We ran MACE-MPA-0 (machine-learned potential) on a (100)-oriented surface of nickel monosilicide (space group Pmmn) (thickness t = 17.7 Å) (remark: doubtful) and found that its surface energy is 1.7 J/m^2. We ran DFT (PBE) on Cl substituting for O (site 2 of 5) in Cd2Zn3O5 (space group Cm) (1 in 15) and found that its unit-cell parameter a is 11.64 Å, its b-axis length is 3.419 Å, its lattice parameter c is 8.521 Å, its doped-site bond distance d_avg, averaged over the 4 nearest neighbours is 2.558 Å and its volume change per atom is 3.870 %.